crystal	space group	functional	remark	result	experiment
Nd2GaSe	Cmcm, no. 63	Boltzmann equation in r2SCAN+rVV10	without scattering by electrons; metallic, and in good metals electrons carry most of the heat; the lattice part leaves out scattering by electrons, so may be too high	highest-to-lowest directional ratio of lattice thermal conductivity κl at 300 K obtained by solving the BTE with r2SCAN force constants 2.08; κ_lat along the lowest-conductivity axis (T = 300 K, BTE, r²SCAN) 3.53 W/m·K; average lattice thermal conductivity at 300 K (r2SCAN+rVV10) 6.05 W/m·K	-
ordered Hg0.5Cd0.5O	C2/m, no. 12	Boltzmann equation in r2SCAN+rVV10	-	highest-to-lowest directional ratio of lattice thermal conductivity κl at 300 K obtained by solving the BTE with r2SCAN force constants 2.26; κ_lat along the lowest-conductivity axis (T = 300 K, BTE, r²SCAN) 5.59 W/m·K; r2SCAN+vdW average phonon linewidth-to-frequency ratio at 300 K 2.5 %; orientation-averaged phonon thermal conductivity at 300 K from r²SCAN Boltzmann transport calculations 8.95 W/m·K	-
Y2IrO6	P21/c, no. 14	Boltzmann equation in r2SCAN	without scattering by spins	highest-to-lowest directional ratio of lattice thermal conductivity κl at 300 K obtained by solving the BTE with r2SCAN force constants 2.08; κ_lat along the lowest-conductivity axis (T = 300 K, BTE, r²SCAN) 2.34 W/m·K; average lattice thermal conductivity at 300 K (r2SCAN) 3.75 W/m·K	-
Th6PtC4	Cmcm, no. 63	Boltzmann equation in r2SCAN+rVV10	without scattering by electrons; metallic, and in good metals electrons carry most of the heat; the lattice part leaves out scattering by electrons, so may be too high	highest-to-lowest directional ratio of lattice thermal conductivity κl at 300 K obtained by solving the BTE with r2SCAN force constants 2.05; κ_lat along the lowest-conductivity axis (T = 300 K, BTE, r²SCAN) 2.28 W/m·K; average lattice thermal conductivity at 300 K (r2SCAN+rVV10) 3.2 W/m·K	-
Cu2ZnSnTeSe3	Cm, no. 8	Boltzmann equation in r2SCAN	without scattering by electrons	highest-to-lowest directional ratio of lattice thermal conductivity κl at 300 K obtained by solving the BTE with r2SCAN force constants 1.14; κ_lat along the lowest-conductivity axis (T = 300 K, BTE, r²SCAN) 5.97 W/m·K; orientation-averaged phonon thermal conductivity at 300 K from r²SCAN Boltzmann transport calculations 6.39 W/m·K	-
AgCu2AsTe4	I-42m, no. 121	Boltzmann equation in r2SCAN+rVV10	without scattering by electrons	highest-to-lowest directional ratio of lattice thermal conductivity κl at 300 K obtained by solving the BTE with r2SCAN force constants 1.42; κ_lat along the lowest-conductivity axis (T = 300 K, BTE, r²SCAN) 1.95 W/m·K; orientation-averaged phonon thermal conductivity at 300 K from r²SCAN Boltzmann transport calculations 2.50 W/m·K	-
HfMoN2	Pnma	Boltzmann equation in r2SCAN	without scattering by electrons; metallic, and in good metals electrons carry most of the heat; the lattice part leaves out scattering by electrons, so may be too high	highest-to-lowest directional ratio of lattice thermal conductivity κl at 300 K obtained by solving the BTE with r2SCAN force constants 2.31; κ_lat along the lowest-conductivity axis (T = 300 K, BTE, r²SCAN) 9.58 W/m·K; orientation-averaged phonon thermal conductivity at 300 K from r²SCAN Boltzmann transport calculations 13.83 W/m·K	-
HgZnSi2As4	I-4	Boltzmann equation in r2SCAN+rVV10	-	highest-to-lowest directional ratio of lattice thermal conductivity κl at 300 K obtained by solving the BTE with r2SCAN force constants 1.27; κ_lat along the lowest-conductivity axis (T = 300 K, BTE, r²SCAN) 4.02 W/m·K; r2SCAN+vdW average phonon linewidth-to-frequency ratio at 300 K 1.1 %; orientation-averaged phonon thermal conductivity at 300 K from r²SCAN Boltzmann transport calculations 4.74 W/m·K	-
Cd2ZnSe2S	Cmc21, no. 36	Boltzmann equation in r2SCAN	-	highest-to-lowest directional ratio of lattice thermal conductivity κl at 300 K obtained by solving the BTE with r2SCAN force constants 1.10; κ_lat along the lowest-conductivity axis (T = 300 K, BTE, r²SCAN) 5.18 W/m·K; mode-averaged phonon linewidth normalized by frequency at 300 K with the r2SCAN meta-GGA 2.0 %; orientation-averaged phonon thermal conductivity at 300 K from r²SCAN Boltzmann transport calculations 5.50 W/m·K	-
MgHg2Te3	Cc	Boltzmann equation in r2SCAN	-	highest-to-lowest directional ratio of lattice thermal conductivity κl at 300 K obtained by solving the BTE with r2SCAN force constants 1.35; minimum over directions of the r2SCAN lattice thermal conductivity (LTC) at 300 K 0.463 W/m·K; mean ratio of phonon line width to phonon frequency at 300 K (DFT-BTE, r2SCAN) 6.91 %; orientation-averaged phonon thermal conductivity at 300 K from r²SCAN Boltzmann transport calculations 0.55 W/m·K	-
Bi2Te	P-3m1, no. 164	Boltzmann equation in r2SCAN+rVV10	without scattering by electrons	highest-to-lowest directional ratio of lattice thermal conductivity κl at 300 K obtained by solving the BTE with r2SCAN force constants 2.94; lattice thermal conductivity along the least conductive direction at 300 K (dispersion-corrected r2SCAN) 0.687 W/m·K; orientation-averaged phonon thermal conductivity at 300 K from r²SCAN Boltzmann transport calculations 1.58 W/m·K	-
Sn2TeS2	Ama2, no. 40	Boltzmann equation in r2SCAN+rVV10	without scattering by electrons; metallic, and in good metals electrons carry most of the heat; the lattice part leaves out scattering by electrons, so may be too high	highest-to-lowest directional ratio of lattice thermal conductivity κl at 300 K obtained by solving the BTE with r2SCAN force constants 1.79; κ_lat along the lowest-conductivity axis (T = 300 K, BTE, r²SCAN) 0.48 W/m·K; orientation-averaged phonon thermal conductivity at 300 K from r²SCAN Boltzmann transport calculations 0.62 W/m·K	-
monoclinic Cu2GeS3	-	Boltzmann equation in r2SCAN	-	highest-to-lowest directional ratio of lattice thermal conductivity κl at 300 K obtained by solving the BTE with r2SCAN force constants 1.12; κ_lat along the lowest-conductivity axis (T = 300 K, BTE, r²SCAN) 5.69 W/m·K; mode-averaged phonon linewidth normalized by frequency at 300 K with the r2SCAN meta-GGA 3.5 %; orientation-averaged phonon thermal conductivity at 300 K from r²SCAN Boltzmann transport calculations 6.01 W/m·K	thermal conductivity = 1.2 W/(m K) (polycrystal, 298 K)
MnZr2Se4	C2/m, no. 12	Boltzmann equation in r2SCAN	without scattering by electrons or spins; metallic, and in good metals electrons carry most of the heat; the lattice part leaves out scattering by electrons, so may be too high	highest-to-lowest directional ratio of lattice thermal conductivity κl at 300 K obtained by solving the BTE with r2SCAN force constants 1.59; κ_lat along the lowest-conductivity axis (T = 300 K, BTE, r²SCAN) 2.25 W/m·K; orientation-averaged phonon thermal conductivity at 300 K from r²SCAN Boltzmann transport calculations 2.76 W/m·K	-
NiWO4	P2/c, no. 13	Boltzmann equation in r2SCAN	without scattering by spins	highest-to-lowest directional ratio of lattice thermal conductivity κl at 300 K obtained by solving the BTE with r2SCAN force constants 1.73; κ_lat along the lowest-conductivity axis (T = 300 K, BTE, r²SCAN) 7.06 W/m·K; average lattice thermal conductivity at 300 K (r2SCAN) 9.28 W/m·K	-
Zn3SeS2	Cc, no. 9	Boltzmann equation in r2SCAN	-	highest-to-lowest directional ratio of lattice thermal conductivity κl at 300 K obtained by solving the BTE with r2SCAN force constants 1.16; κ_lat along the lowest-conductivity axis (T = 300 K, BTE, r²SCAN) 16.58 W/m·K; mean ratio of phonon line width to phonon frequency at 300 K (DFT-BTE, r2SCAN) 1.48 %; average lattice thermal conductivity at 300 K (r2SCAN) 17.89 W/m·K	-